According to PBE, the (10-10) surface of δ′-NbN in P63/mmc (5.2 Å film) has a mean distance to the nearest neighbour of 2.133 Å, a distance between the film's outermost nuclei of 3.790 Å and a shortest distance between two atoms of 2.117 Å.